Calculated properties

Crystal  Case  Functional  Remark  d(vacancy–nearest Zr) after relaxation [angstrom]  d(vacancy–nearest Rh) after relaxation [angstrom]  d(vacancy–nearest O) after relaxation [angstrom]  d(vacancy–nearest Al) after relaxation [angstrom]  Distance of the migrated O to its nearest Rh in the relaxed structure [angstrom]  Distance from the moved O to the nearest O (after relaxation) [Å]
RhAl(110)/Pca2_1-ZrO<sub>2</sub>(001)/RhAl(110) heterostructure under short-circuit boundary conditions  8 cation planes thick, CsCl-type RhAl strained to fit the film, abrupt single-domain model, polarization counted from cubic fluorite, polarized from bottom to top, with one O moved from the film's outermost layer into the electrode at the bottom interface, one per 80 Å², neutral cell  r2SCAN+rVV10  not checked against measurements; the moved atom left the layer that it was put in  2.21  2.83  2.15  1.74  2.15  2.53